Simulation summary

With PBEsol, we obtain for ordered EuCo₂As₀.₅P₁.₅ (Amm2) a lowest optical phonon at the zone centre (negative if imaginary) of 111.0 cm⁻¹.
With PBEsol, we obtain for WPt2 (Immm) (+3% biaxial strain in the (001) plane, other dimensions held) a lowest optical phonon at the zone centre (negative if imaginary) of 93.78 cm⁻¹.
Calculations on Co₂CrS₄ (P-42m) with r²SCAN+rVV10 (remark: doubtful) yield a lowest optical phonon at the zone centre (negative if imaginary) of -372.4 cm⁻¹.
With r2SCAN, we obtain for wurtzite-derived Zn₂PN₃ ((010) biaxial strain, ε = +2%) a lowest optical phonon at the zone centre (negative if imaginary) of 129.0 cm⁻¹, a mean electronic relative permittivity of 5.082 and a long-wavelength refractive index (mean over directions) of 2.254.
Calculations on MgZnIn (P-62m) with PBEsol yield a lowest optical phonon at the zone centre (negative if imaginary) of 68.01 cm⁻¹.
Calculations on Hg₂AsI₂ (P-1) (cell parameters taken from Hg₂SbI₂) with PET-OMat-S+D3(BJ) (machine-learned potential) yield a lowest optical phonon at the zone centre (negative if imaginary) of 25.85 cm⁻¹.
With PBEsol, we obtain for Sr2CN2O (R-3m) a lowest optical phonon at the zone centre (negative if imaginary) of 74.98 cm⁻¹, a mean electronic relative permittivity of 3.536, a long-wavelength refractive index (mean over directions) of 1.880 and a birefringence (extraordinary less ordinary index) of 0.286.
With PBEsol, we obtain for RuGe₂ (C2/m) (at 10 GPa) a lowest optical phonon at the zone centre (negative if imaginary) of 133.2 cm⁻¹.
Calculations on AuInSe4 (C2/m) with r2SCAN yield a lowest optical phonon at the zone centre (negative if imaginary) of -85.21 cm⁻¹.
With HSE06, we obtain for ScCuS₂ (P3m1) a lowest optical phonon at the zone centre (negative if imaginary) of 94.31 cm⁻¹.
Calculations on HfMnAu₄ (P4/mmm) (at 16 GPa) with HSE06 yield a lowest optical phonon at the zone centre (negative if imaginary) of 74.17 cm⁻¹.
With r2SCAN, we obtain for In₄NSb₃ (P3m1) a lowest optical phonon at the zone centre (negative if imaginary) of 25.32 cm⁻¹.
With PBEsol, we obtain for Ga₅N₂As₃ (Imm2) (cell parameters taken from Ga₅N₂P₃) a lowest optical phonon at the zone centre (negative if imaginary) of 43.83 cm⁻¹.
Calculations on Ag₂AlSn (P4/mmm) with PBEsol yield a lowest optical phonon at the zone centre (negative if imaginary) of 54.67 cm⁻¹.
Calculations on Pd₅Sn₇ (I4mm) (ε_[100] = -4.5%, uniaxial) with r2SCAN yield a lowest optical phonon at the zone centre (negative if imaginary) of 53.25 cm⁻¹.
Calculations on In₅GaAsPSb₄ (Cm) (ε_[100] = +1%, uniaxial) with r2SCAN yield a lowest optical phonon at the zone centre (negative if imaginary) of 34.36 cm⁻¹.
Calculations on diamond (carbon) (sheared by +1.12% between the [001] and [110] axes) with GFN1-xTB (tight binding) yield a lowest optical phonon at the zone centre (negative if imaginary) of 1309 cm⁻¹.
With PBEsol, we obtain for Ga₅AlN₆ (Cmmm) ((001) biaxial strain, ε = -2%) a lowest optical phonon at the zone centre (negative if imaginary) of 132.8 cm⁻¹, a mean electronic relative permittivity of 7.410 and a long-wavelength refractive index (mean over directions) of 2.722.
Calculations on B11 TiAu with HISS yield a lowest optical phonon at the zone centre (negative if imaginary) of 110.1 cm⁻¹.
Calculations on VMo5 (Cmmm) with r2SCAN yield a lowest optical phonon at the zone centre (negative if imaginary) of 173.0 cm⁻¹.
With r²SCAN+D3(BJ), we obtain for titanium ditelluride (R-3m) a lowest optical phonon at the zone centre (negative if imaginary) of 99.51 cm⁻¹.
With r²SCAN+D3(BJ), we obtain for Cu₂MoBr₆ (R-3) ((0001) biaxial strain, ε = +1.2%) a lowest optical phonon at the zone centre (negative if imaginary) of 46.01 cm⁻¹.
Calculations on BaHfRuAs₂ (I-4m2) with SevenNet-0 (machine-learned potential) yield a lowest optical phonon at the zone centre (negative if imaginary) of 46.61 cm⁻¹.
Calculations on CuScCl4 (I-4) with vdW-DF-cx yield a lowest optical phonon at the zone centre (negative if imaginary) of 59.03 cm⁻¹.
Calculations on Mn2Co3Tl (Cmmm) with r2SCAN yield a lowest optical phonon at the zone centre (negative if imaginary) of 63.92 cm⁻¹.
Calculations on ZrNbRe₂ (P4/mmm) (sheared by +2.25% between the [100] and [001] axes) with HSE06 yield a lowest optical phonon at the zone centre (negative if imaginary) of 127.7 cm⁻¹.
Calculations on Sb₃AlN₃P (P3m1) (cell parameters taken from In₃AlN₃P) with SevenNet-0 (machine-learned potential) yield a lowest optical phonon at the zone centre (negative if imaginary) of -50.55 cm⁻¹.
Calculations on MoPt₂Au₂ (P-3m1) (ε_[1-100] = -1%, uniaxial) with PBEsol yield a lowest optical phonon at the zone centre (negative if imaginary) of 31.61 cm⁻¹.
Calculations on Mn₂CoGe (F-43m) (sheared by +4.5% between the [110] and [001] axes) with PBEsol (remark: doubtful) yield a lowest optical phonon at the zone centre (negative if imaginary) of 204.8 cm⁻¹.
Calculations on CuAuZnPbSe₄ (I-4) with r2SCAN yield a lowest optical phonon at the zone centre (negative if imaginary) of 25.80 cm⁻¹.
With r2SCAN, we obtain for SrGe2Te3 (P-3m1) (on the lattice of SrSn2Te3) a lowest optical phonon at the zone centre (negative if imaginary) of -99.59 cm⁻¹, a mean electronic relative permittivity of 15.98 and a long-wavelength refractive index (mean over directions) of 3.998.
With PBEsol, we obtain for B27 titanium monosilicide (+1% (001) biaxial strain, out-of-plane dimension fixed) a lowest optical phonon at the zone centre (negative if imaginary) of 169.5 cm⁻¹.